DFT results

Compound & Space group & expt. & Functional & ΔE$_{f}$ [eV/atom] \\
\hline
AsNiP$_{2}$Si$_{2}$ & Imm2 & - & r²SCAN & -0.2 \\
Li$_{3}$PbSb$_{3}$Te$_{7}$ & R3 & - & r²SCAN+rVV10 & -0.5 \\
cubic strontium chromite & - & - & r²SCAN+U & -2.6 \\
AgCa$_{2}$O$_{3}$ & Immm & - & r²SCAN+rVV10 & -2.2 \\
GaNi$_{5}$P & P4/mmm & - & r²SCAN & -0.4 \\
B$_{3}$F$_{12}$K$_{2}$Li & P$\bar{3}$c1 & - & r²SCAN+rVV10 & -3.2 \\
InPS$_{4}$ & I$\bar{4}$ & - & optB86b-vdW & -0.4 \\
LiPb3BiO5 & Cm & - & HSE & -1.1 \\
CaMgO$_{6}$Ti$_{2}$ & R3 & - & PBE0 & -3.2 \\
AsMg$_{3}$N & Cmcm & - & r²SCAN+rVV10 & -0.7 \\
Sc3ZnC4 & Immm & - & GGA-PBE & -0.3 \\
AsBa$_{3}$Br$_{3}$ & P2/m & - & r²SCAN+rVV10 & -2.1 \\
LaNbO4 & I41/a & - & r²SCAN & -3.4 \\
O$_{3}$PbSr$_{2}$ & Cm & - & r²SCAN & -2.4 \\
zirconium(IV) sulfide & P$\bar{3}$m1 & formation enthalpy = -577.39 kJ/mol (α, 298 K) & HSE06+D3 & -1.8 \\
Sc2TcZn intermetallic & P4/mmm & - & r²SCAN & -0.3 \\
AuPbSb & P6$_{3}$/mmc & - & GGA-PBEsol & 0.0 \\
As$_{2}$CuSc & P4/nmm & - & GGA-PBEsol & -0.8 \\
Hg3SbS4Cl & P63mc & - & r²SCAN+rVV10 & -0.4 \\
AgICl2 & C2/m & - & r²SCAN+D4 & -0.4 \\
LiS$_{4}$Zr$_{2}$ & Fd$\bar{3}$m & - & r²SCAN & -1.8 \\
B$_{3}$Mo$_{2}$NbNi & Cmcm & - & r²SCAN+rVV10 & -0.6 \\
B$_{2}$Co$_{2}$FeGd & Cmmm & - & r²SCAN & -0.3 \\
CSiTi$_{2}$ MAX phase & - & - & GGA-PBEsol & -0.9 \\
CoF$_{6}$Ge & R$\bar{3}$ & - & r²SCAN+U & -2.6 \\
Mn5Si3-type Si$_{3}$Y$_{5}$ & - & - & GGA-PBE & -0.7 \\
Li$_{2}$PbS$_{4}$Si & I$\bar{4}$2m & - & r²SCAN & -1.1 \\
O$_{3}$PSTl$_{3}$ & P6$_{3}$ & - & r²SCAN+rVV10 & -1.4 \\
AsNaRu & P4/nmm & - & GGA-PBE & -0.4 \\
Ga$_{2}$MgPt & Fm$\bar{3}$m & - & r²SCAN & -0.3 \\
Al$_{5}$Sc$_{7}$Zr$_{8}$ & P4/m & - & r²SCAN & -0.3 \\
Cl$_{6}$LaPbTl & Imm2 & - & r²SCAN+rVV10 & -2.0 \\